{"compound": "monoclinic silver(I) carbonate(001) surface", "system": "4.9-Å-thick slab", "method": "PBEsol", "γ_surf [J/m^2]": 0.4}
{"compound": "L12 FePd₃(111) surface", "system": "4.4-Å-thick slab", "method": "MEAM (force field)", "γ_surf [J/m^2]": 1.8}
{"compound": "ZnS", "space_group": "P42/mnm", "system": "(001) surface, 3.8 Å film", "method": "PBEsol", "γ_surf [J/m^2]": 0.5}
{"compound": "Sc2In2AlN5", "space_group": "Imm2", "system": "(010) surface, 6.8 Å film", "method": "AM05", "remark": "doubtful: it includes the strain energy of another functional's geometry", "γ_surf [J/m^2]": 1.1}
{"compound": "ordered Hg₀.₈Zn₀.₂Se(112̄0) surface", "space_group": "R3m", "system": "4.3-Å-thick slab", "method": "LAK", "remark": "doubtful: it includes the strain energy of another functional's geometry", "γ_surf [J/m^2]": 0.1}
{"compound": "In₃P₂Sb(010) surface", "space_group": "Imm2", "system": "19.4-Å-thick slab", "method": "AM05", "remark": "doubtful: it includes the strain energy of another functional's geometry", "γ_surf [J/m^2]": 0.6}
{"compound": "face-centered cubic rhodium metal(111) surface", "system": "4.4-Å-thick slab", "method": "PBEsol", "γ_surf [J/m^2]": 2.4}
{"compound": "SnGe₄SeTe₄(112̄0) surface", "space_group": "R3m", "system": "4.2-Å-thick slab", "method": "PET-OMAD-S (machine-learned potential)", "γ_surf [J/m^2]": 0.3}
{"compound": "Cu₃In₂AlO₆ (copper indium aluminum oxide)", "space_group": "C2/m", "system": "(100)-oriented surface, 10.1-Å-thick slab", "method": "r2SCAN+rVV10", "remark": "doubtful: it includes the strain energy of another functional's geometry", "γ_surf [J/m^2]": 1.5}
{"compound": "Ca₂N (dicalcium nitride)", "space_group": "R3̄m", "system": "(112̄0)-oriented surface, 7.1-Å-thick slab", "method": "CHGNet 0.3.0 (machine-learned potential)", "γ_surf [J/m^2]": 0.5}
{"compound": "Sr₂ZrTiO₆ (strontium zirconium titanium oxide)", "space_group": "I4/m", "system": "(100)-oriented surface, 5.6-Å-thick slab", "method": "PET-OMAD-S (machine-learned potential)", "γ_surf [J/m^2]": 1.0}
{"compound": "NaCl-type tin antimonide(001) surface", "system": "6.1-Å-thick slab", "method": "PBEsol", "γ_surf [J/m^2]": 0.2}
{"compound": "ordered Cs₀.₅Rb₀.₅Cl(110) surface", "space_group": "P4/mmm", "system": "13.5-Å-thick slab", "method": "r2SCAN", "remark": "doubtful: it includes the strain energy of another functional's geometry", "γ_surf [J/m^2]": 0.1}
{"compound": "Li-Sc-Ga compound LiSc₂Ga₂", "space_group": "P4/mbm", "system": "(100)-oriented surface, 13.7-Å-thick slab", "method": "PBE", "γ_surf [J/m^2]": 1.4}
{"compound": "GeAlAsSe(110) surface", "space_group": "P4/mmm", "system": "10.9-Å-thick slab", "method": "PET-OMAD-S (machine-learned potential)", "γ_surf [J/m^2]": 0.3}
{"compound": "ZnTe (zinc telluride)", "space_group": "P6₃mc", "system": "(101̄0)-oriented surface, 12.4-Å-thick slab", "method": "PBEsol", "γ_surf [J/m^2]": 0.6, "observed": "ZnTe (F-43m): surface energy 0.56 J/m² ((110) face, fracture energy, fracture experiments)"}
{"compound": "Ag-Cu-In compound AgCuIn₄", "space_group": "I422", "system": "(100)-oriented surface, 10.3-Å-thick slab", "method": "PBE", "γ_surf [J/m^2]": 0.6}
{"compound": "Pt2Mo-type VNi₂(100) surface", "space_group": "Immm", "system": "3.7-Å-thick slab", "method": "rev-vdW-DF2", "remark": "doubtful: it includes the strain energy of another functional's geometry", "γ_surf [J/m^2]": 2.8}
{"compound": "orthorhombic nickel germanide(100) surface", "system": "10.6-Å-thick slab", "method": "PET-MAD-S 1.6 (machine-learned potential)", "γ_surf [J/m^2]": 1.9}
{"compound": "L10 CoPt(101) surface", "space_group": "P4/mmm", "system": "10.9-Å-thick slab", "method": "PBE", "γ_surf [J/m^2]": 1.7}
{"compound": "Ni3In2Bi2", "space_group": "C2/m", "system": "(001) surface, 10.2 Å film", "method": "PBEsol", "γ_surf [J/m^2]": 0.9}
{"compound": "PdSi (palladium monosilicide)", "space_group": "P4/nmm", "system": "(101)-oriented surface, 11.3-Å-thick slab", "method": "SevenNet-0 (machine-learned potential)", "γ_surf [J/m^2]": 1.0}
{"compound": "SnO2", "space_group": "I4/m", "system": "(100) surface, 5.4 Å film", "method": "PBE", "γ_surf [J/m^2]": 0.8}
{"compound": "FeB-type hafnium monosilicide(100) surface", "space_group": "Pnma", "system": "17.1-Å-thick slab", "method": "PET-OMat-S (machine-learned potential)", "γ_surf [J/m^2]": 2.3}